Calculated properties

At the r2SCAN+D3(BJ) level, neutral antisite Zr on the Pt sublattice (next to 3 Se and 3 Te) in trigonal Pt2ZrSe4Te2 (space group P3m1) (36-atom cell) shows a DOS near E_F (about ±0.4 eV) of 0.202 states/eV per atom.
According to BEEF-vdW, a Pt substitutional on Ni in tetragonal nickel cobalt oxide (space group I4_1/amd) (1 in 4) has a DOS near E_F (about ±0.4 eV) of 0.568 states/eV per atom, a spin polarization P close to the Fermi level of -46.43 %, a net spin magnetisation per cell of 7.915 μ_B and a maximum local spin moment of 1.342 μ_B.
At the r2SCAN+SOC level, a Pb substitutional on Ag (next to 8 Ag, 2 Al and 2 In) in tetragonal ordered Ag3In0.5Al0.5 (space group P4/mmm) (1 in 24) shows a DOS near E_F (about ±0.4 eV) of 0.277 states/eV per atom.
According to DFT-HSE06, trigonal Ge2Si5C (space group P3m1) has a DOS near E_F (about ±0.4 eV) of 0.039 states/eV per atom.
According to DFT-PBEsol, tetragonal lanthanum copper manganese germanide La2CuMn3Ge4 (space group P-4m2) has a DOS near E_F (about ±0.4 eV) of 0.642 states/eV per atom, a spin polarization P close to the Fermi level of -17.30 % and a maximum local spin moment of 3.160 μ_B.
According to DFT-HSE06, rhombohedral titanium niobium aluminum carbide Ti3Nb2Al2C3 (space group R-3m) has a DOS near E_F (about ±0.4 eV) of 0.261 states/eV per atom.
At the MS-PBEl level, a W substitutional on Mo in cubic Ta-Nb-Mo-Cr compound TaNbMoCr (space group F-43m) (1 in 8) shows a DOS near E_F (about ±0.4 eV) of 0.904 states/eV per atom.
According to DFT-HSE06, an In substitutional on Sn (site 2 of 3) in triclinic ordered Sn0.5Ge0.5 (space group P-1) (1 in 12) has a DOS near E_F (about ±0.4 eV) of 0.167 states/eV per atom.
According to WC, an Ag substitutional on Ni (site 3 of 3) in orthorhombic calcium iridium nickel antimonide Ca2IrNi4Sb3 (space group C222) (1 in 12) has a DOS near E_F (about ±0.4 eV) of 0.796 states/eV per atom.
According to r2SCAN+D3(BJ)-ATM, a Ge substitutional on Si in cubic strontium iridium silicide SrIrSi (space group P2_13) (1 in 8) has a DOS near E_F (about ±0.4 eV) of 0.554 states/eV per atom.
At the DFT-PBEsol level, Ag substituting for Cu (site 4 of 4) in Mo3Cu4Al4 (space group Cm) (1 in 12) shows a DOS near E_F (about ±0.4 eV) of 0.537 states/eV per atom.
At the DFT-r2SCAN level, a Ge substitutional on Ni in δ-Ni2Al3 (space group P-3m1) (1 in 12) shows a DOS near E_F (about ±0.4 eV) of 0.210 states/eV per atom.
According to DFT-PBEsol, a vanadium substitutional on Ti in tetragonal Ti-Rh compound Ti2Rh (space group I4/mmm) (1 in 18) has a DOS near E_F (about ±0.4 eV) of 0.623 states/eV per atom.
According to DFT-PBEsol, tetragonal scandium titanium nitride Sc2TiN3 (space group I4/mmm) has a DOS near E_F (about ±0.4 eV) of 0.225 states/eV per atom.
At the BEEF-vdW level, a Ta substitutional on Mo (site 2 of 3) in trigonal Mo3TiS2Se6 (space group P3m1) (1 in 12) shows a DOS near E_F (about ±0.4 eV) of 0.253 states/eV per atom.
According to SOGGA, orthorhombic Bi2In2S2SeTe3 (space group Imm2) has a DOS near E_F (about ±0.4 eV) of 0.462 states/eV per atom.
According to DFT (LDA), Y6ZnTe3S2 (space group C2/m) has a DOS near E_F (about ±0.4 eV) of 0.450 states/eV per atom.
At the DFT-PBEsol level, Heusler AlPd2Sc (space group Fm-3m) shows a DOS near E_F (about ±0.4 eV) of 0.510 states/eV per atom.
At the DFT-HSE06 level, neutral antisite La on the Y sublattice in hexagonal La-Y-Sn compound La3Y2Sn3 (space group P6_3/mcm) (32-atom cell) shows a DOS near E_F (about ±0.4 eV) of 0.689 states/eV per atom.
At the WC level, tetragonal lanthanum bismuth nitride La7Bi3N2 (space group I4/mmm) shows a DOS near E_F (about ±0.4 eV) of 0.782 states/eV per atom.
At the DFT-r2SCAN level, a Sb substitutional on Te (site 4 of 4) in hexagonal niobium tungsten molybdenum telluride NbWMo2Te8 (space group P-6m2) (1 in 32) (remark: doubtful: the cells may differ in a second way, such as a distortion that only some of them made, so their differences needn't come from the stated change) shows a DOS near E_F (about ±0.4 eV) of 0.379 states/eV per atom.
According to DFT (LDA), a neutral H interstitial defect in trigonal Mn6CN2 (space group P-31m) (27-atom cell) has a DOS near E_F (about ±0.4 eV) of 0.973 states/eV per atom, a spin polarization P close to the Fermi level of 13.42 %, a net spin magnetisation per cell of 32.36 μ_B and a maximum local spin moment of 1.842 μ_B.
At the GFN1-xTB (tight binding) level, a Sb substitutional on S in triclinic Pt4SSe6Te (space group P1) (1 in 4) shows a DOS near E_F (about ±0.4 eV) of 0.316 states/eV per atom.
According to r2SCAN+SOC, an Ag substitutional on Zr in AlB2-type zirconium boride (space group P6/mmm) (1 in 8) has a DOS near E_F (about ±0.4 eV) of 0.153 states/eV per atom.
According to optPBE-vdW, monoclinic Rh-Pt-Pd compound RhPt8Pd2 (space group C2/m) has a DOS near E_F (about ±0.4 eV) of 1.576 states/eV per atom.
According to vdW-DF2, tetragonal Fe-Ni-Ga compound FeNiGa2 (space group P4/mmm) has a DOS near E_F (about ±0.4 eV) of 0.548 states/eV per atom.
According to PBEsol+SOC, tetragonal Zr-Ga-Al compound ZrGaAl2 (space group I4/mmm) has a DOS near E_F (about ±0.4 eV) of 0.331 states/eV per atom.
At the DFT-HSE06 level, a neutral Cu vacancy (7-fold site) in Sc3Cu7Zn2 (space group C2/m) (36-atom cell) shows a DOS near E_F (about ±0.4 eV) of 0.501 states/eV per atom.
At the DFT-PBEsol level, a Mo substitutional on Mn in tetragonal Ti-W-Mn compound TiW2Mn (space group P4/nmm) (12.5% Mo) shows a DOS near E_F (about ±0.4 eV) of 0.606 states/eV per atom.
At the r2SCAN+rVV10 level, tetragonal hafnium iron germanide HfFe4Ge2 (space group P4_2/mnm) shows a DOS near E_F (about ±0.4 eV) of 0.661 states/eV per atom, a spin polarization P close to the Fermi level of -35.48 % and a maximum local spin moment of 2.621 μ_B.
According to HSEsol, a Fe substitutional on Mo in orthorhombic MnMo4B2Si (space group Fmmm) (1 in 16) (remark: not the ground state) has a DOS near E_F (about ±0.4 eV) of 0.381 states/eV per atom, a spin polarization P close to the Fermi level of 21.55 %, a net spin magnetisation per cell of 14.75 μ_B and a maximum local spin moment of 3.238 μ_B.
At the HSE12s level, hexagonal titanium palladium germanide TiPdGe (space group P-62m) shows a DOS near E_F (about ±0.4 eV) of 0.375 states/eV per atom.